Computed values

ordered HfGe<sub>0.5</sub>Si<sub>1.5</sub>N<sub>4</sub> (Pm) | vdW-DF (remark: doubtful: it includes the strain energy of another functional's geometry) | formation energy -0.99 eV/atom
Ge1 N2 O1 Pb1 (Cm) | hybrid DFT (HSE06) | calculated band gap 1.67 eV
2H-SiC (P6<sub>3</sub>mc), neutral missing C atom (v<sub>C</sub>), 36-atom cell, Si-rich | PET-OMat-S (machine-learned potential) | formation energy 3.27 eV
Pb4Hf2ZrSnO12 (Amm2) | SevenNet-0 (machine-learned potential) (remark: doubtful: the cell and its end members may not have kept one structure) | energy of mixing from Pb2HfZrO6 and Pb2HfSnO6 in the Pmm2 structure -7.428 meV/atom
C1 La1 Li3 Se1 (P3m1), (11-20) facet, 4.0 Å film | AM05 | ionization energy 2.62 eV
Hf3Ti3NiAl2 (Amm2) | SevenNet-0 (machine-learned potential) | formation energy -0.32 eV/atom
A-type Y2O3 (P-3m1), (11-20) surface, 5.5 Å film | DFT (PBE) (remark: doubtful: it includes the strain energy of another functional's geometry) | surface energy 1.44 J/m2; vs expt.: Y2O3 (cubic, Ia-3): mean surface energy = 1.66 J/m² (surface enthalpy)
Al1 As1 Bi1 Ga1 (R3m), (11-20) facet, 8.6 Å film | DFT (PBE) | electron affinity 3.93 eV